DFT results

ZrO₂:(Zn,Mo) in the polar Pca2₁ phase, on 6.25% and 6.25% of cation sites respectively, stress-free, one quasi-random Zr28Zn2Mo2O64 cell, uniform polarization reversal with oxygen crossing the cation planes, through Pbcm
functional: GGA-PBEsol
remark: not checked against measurements
polarization reversal barrier: 112.7 meV per formula unit
energy of the switched state relative to the initial state, with the dopant sites unchanged: 3.8 meV per formula unit
spontaneous polarisation along c, taken as half the switched charge: 68.8 μC/cm²

fluorinated (110) face of rutile-phase SnO₂ carrying 9.3 fluorine atoms per square nanometer, reaction Sn(acnac)* + 3 F* → Sn vacancy + SnF3(acnac)(g) (acnac = 4-iminopent-2-en-2-olate) at a top Sn atom (originally bonded to 5 O and 1 F), 1.29 nm² cell
functional: HSE06-D3(BJ)//r²SCAN+rVV10
remark: not checked against measurements; a state may be metastable; sensitive to the slab's thickness
energy required for desorption of the etch product: 5.05 eV